Tetrakis(dimethylamido)titanium adsorbed on amorphous TiO2 with 4.1 OH per nm² (1.46 nm² cell) was studied in r²SCAN+rVV10 (remark: one patch of a glass that a learned potential made), where its shortest distance from the molecule's N to the surface's Ti equals 2.21 Å, its shortest distance from the molecule's Ti to the surface's O equals 2.16 Å, its elongation of the molecule's most stretched Ti-N bond on adsorption equals 10 % and its net Bader charge of the adsorbed molecule equals 0.29 e.